Q: What does r²SCAN give for TaC (P63mc)?
A: The a is 3.413 Å and the c is 11.07 Å.

Task: estimate the GGA-PBEsol result for the (010) surface plane of monoclinic NaLiGa$_8$ intermetallic (C2/m) (4.2 Å film).
Answer: vacuum work function 3.79 eV

Q: What does PBEsol0 give for neutral $\mathrm{Li_{i}}$ in monoclinic Cd$_5$S$_2$SeTe$_2$ (Cm) (30-atom cell) (remark: doubtful)?
A: The total spin magnetic moment of the cell is 0.000 μB and the largest single-site spin moment (m$_{max}$) is 0.000 μB.

Task: estimate the rigid-ion Morse (force field) result for monoclinic ZnSnO$_3$ (zinc tin oxide) (C2/m).
Answer: average volume per atom 12.1 Å^3/atom

Task: estimate the PET-MAD-S 1.6 (machine-learned potential) result for tetragonal Ta$_2$Ga$_3$ intermetallic (P4/m).
Answer: average volume per atom 16.0 Å^3/atom

Q: What does r²SCAN give for C substituting for N in rock-salt TiN (Fm-3m) (1 in 16)?
A: The density of states within about 0.4 eV of the Fermi energy is 0.395 states/eV per atom.

Q: What does GGA-PBE give for the (11$\bar{2}$0) surface plane of hexagonal WP (tungsten phosphide) (P$\bar{6}$m2) (6.4 Å film)?
A: The density of states within about 0.2 eV of the Fermi energy is 0.582 states/eV per atom.

Q: What does MACE-MPA-0 (machine-learned potential) give for $\mathrm{Pb_{Si}}$ in tetragonal LaAlSi (lanthanum aluminum silicide) (I4$_1$md) (1 in 10)?
A: The substitution energy E$_{sub}$ is 1.20 eV.

Task: estimate the GGA-PBEsol result for a (111)-oriented film of Ag$_3$Au intermetallic (about 9 Å thick, with Sb for the outermost Au).
Answer: avg. NN distance r$_{NN}$ 2.855 Å, vertical height h between the lowest and highest atoms 7.652 Å and nearest-neighbour distance from a substitution site to the rest of the slab 2.885 Å

Task: estimate the GGA-PBE result for the (10-10) surface of ZrTa2C3 (P-3m1) (5.5 Å film).
Answer: density of states within about 0.2 eV of the Fermi energy 0.540 states/eV per atom

Q: What does PBE+D3(BJ) give for trigonal K$_2$O (potassium oxide) (P$\bar{3}$)?
A: The hole effective mass (harmonic mean over directions) is 3.314 mₑ.

Task: estimate the GGA-PBEsol result for trigonal In$_2$CS (P3m1).
Answer: K$_0$ 74 GPa